Computed values

| formula | space group | method | result |
|---|---|---|---|
| Ca2WPN5 | P2, #3 | G0W0 from r2SCAN, before the exciton | calculated G0W0 band gap without excitonic effects 3.48 eV |
| lutetium aluminum oxide LuAlO3 | Ia-3, #206 | r2SCAN meta-GGA | net spin moment 0.0 μB per atom |
| cubic perovskite TlCdF3 | - | HSE06 hybrid DFT | formation energy from the elements -2.1 eV per atom |
| copper cobalt oxide CuCo2O4 | I4_1/amd, #141 | r2SCAN+U | formation energy from the elements -1.1 eV per atom |